DFT results

formula; case; functional; remark; result
Co substituting for Si at the coincidence interface of tetragonal MoSi2(110) with β-Si3N4(0001); one solute atom per 0.53 nm², matched at 3:1 surface cells, rotated by 29.9°, Si3N4 strained by 3.1% and 2.8%; r2SCAN meta-GGA; "not checked against measurements; an idealized interface, with no sites tried inside the Si3N4"; solute binding energy at the most stable site relative to a substitutional site in bulk MoSi2, negative if bound -1.08 eV
S substituting for Si at the (211) twin boundary in C11b MoSi2; substituting on the most compressed Si site, one solute atom per 0.85 nm²; r2SCAN meta-GGA; not checked against measurements; energy of the segregated solute minus that of the solute on a substitutional site in bulk MoSi2 -0.61 eV
Sb in place of Si at the coincidence heterointerface of tetragonal MoSi2(110) and pure Ru(0001); one solute atom per 1.24 nm², matched at 7:19 surface cells, rotated by 4.2°, Ru strained by 1.6% and 1.3%; r2SCAN meta-GGA; "not checked against measurements; an idealized interface, with no sites tried inside the Ru"; solute binding energy at the most stable site relative to a substitutional site in bulk MoSi2, negative if bound -0.49 eV
P substituting for Si at the coincidence interface of tetragonal MoSi2(110) with Si-terminated 3C-SiC(111); substituting on the most open Si site, one solute atom per 0.71 nm², matched at 4:9 surface cells, rotated by 0.1°, SiC strained by -2% and -2.3%; r2SCAN meta-GGA; "not checked against measurements; an idealized interface, with no sites tried inside the SiC"; energy of the segregated solute minus that of the solute on a substitutional site in bulk MoSi2 -0.25 eV
Ni substituting for Mo at the coincidence interface of tetragonal MoSi2(110) with Ti-terminated TiN(111); one solute atom per 0.71 nm², matched at 4:9 surface cells, rotated by 0.1°, TiN strained by 0.9% and 0.6%; DFT (PBEsol); "not checked against measurements; an idealized interface, with no sites tried inside the TiN"; solute binding energy at the most stable site relative to a substitutional site in bulk MoSi2, negative if bound -2.13 eV
substitutional As on a Si site at the tetragonal MoSi2(110)/bilayer-graphene coincidence interface; one solute atom per 0.71 nm², matched at 4:13 surface cells, rotated by 13.9°, graphene strained by 2.1% and 1.8%; r²SCAN+rVV10; "not checked against measurements; an idealized interface, with no sites tried inside the graphene"; solute binding energy at the most stable site relative to a substitutional site in bulk MoSi2, negative if bound -0.80 eV
Cl substituting for Mo at the coincidence interface of tetragonal MoSi2(110) with N-terminated WC-type TaN(0001); substituting on the most compressed Mo site, one solute atom per 0.71 nm², matched at 4:9 surface cells, rotated by 0.1°, TaN strained by 2.8% and 2.5%; r2SCAN meta-GGA; "not checked against measurements; an idealized interface, with no sites tried inside the TaN"; energy of the segregated solute minus that of the solute on a substitutional site in bulk MoSi2 -4.29 eV